Simulation summary

r2SCAN+D3(BJ) gives a V_As^0 center (next to 1 Al and 3 Ga) in Ga2AlAs3 (#8) (30 atoms/cell) (remark: doubtful: the moment doesn't fit the electron count, so bands are partly filled on this k-mesh) a total magnetic moment per cell of 0.750 μB and a maximum spin magnetic moment on a single atom of 0.123 μB. LDA predicts that the BaCuTeF (100) surface (#129) (4.3-Å-thick slab) has an EA of 2.86 eV. HSE06 gives La3SiI5 (#2) a computed band gap Eg of 0.92 eV. vdW-DF predicts that Ag substituting for Mo in NbWMo (P3m1) (11.1% Ag) has a DOS near EF (about ±0.4 eV) of 0.646 states/eV per atom.